DFT results

[r2SCAN+rVV10] Rb₃Mg₂USe₆ [No. 12]: mean Bader charge (Rb) = 0.78 e, mean Bader charge (Mg) = 1.69 e, mean Bader charge (U) = 2.05 e, mean Bader charge (Se) = -1.30 e
[r2SCAN] Rh4PdIn5 [P4/mmm]: mean Bader charge (Rh) = -0.69 e, mean Bader charge (Pd) = -0.60 e, mean Bader charge (In) = 0.68 e
[r2SCAN] Mg₈Zn₂Ga [No. 12]: mean Bader charge (Mg) = 1.33 e, mean Bader charge (Zn) = -3.61 e, mean Bader charge (Ga) = -3.41 e
[r2SCAN] Y₃RuPd₂ [No. 123]: mean Bader charge (Y) = 1.60 e, mean Bader charge (Ru) = -1.75 e, mean Bader charge (Pd) = -1.52 e
[r2SCAN] Ag₈VS₆ [No. 31]: mean Bader charge (Ag) = 0.39 e, mean Bader charge (V) = 1.56 e, mean Bader charge (S) = -0.78 e
[r2SCAN+U] BiZnCoO₅ [No. 14]: mean Bader charge (Bi) = 2.56 e, mean Bader charge (Zn) = 1.39 e, mean Bader charge (Co) = 1.71 e, mean Bader charge (O) = -1.13 e
[r2SCAN] MnRhGa₂ [No. 123]: mean Bader charge (Mn) = 0.57 e, mean Bader charge (Rh) = -0.88 e, mean Bader charge (Ga) = 0.16 e
[r2SCAN] Ba₃Pd₂Cu [No. 62]: mean Bader charge (Ba) = 1.09 e, mean Bader charge (Pd) = -1.37 e, mean Bader charge (Cu) = -0.51 e